Computed values

Q: What does harmonic transition-state theory on r2SCAN+rVV10//rev-vdW-DF2 give for the reaction Ti(N(CH3)2)Cl* → TiCl* + N(CH3)2* on Al-terminated γ-TiAl(110) (remark: the same calculation in rev-vdW-DF2 missed its lab check on barriers; the energy of spin polarization is rev-vdW-DF2's; the slab's lower magnetic state isn't used)?
A: The log10 of the forward rate constant in s⁻¹ (200 °C) is -0.6, the log10 of the forward rate constant in s⁻¹ (300 °C) is 1.7, the log10 of the forward rate constant in s⁻¹ (400 °C) is 3.2 and the log10 of the backward rate constant in s⁻¹ (300 °C, per site at unit coverages) is 8.9.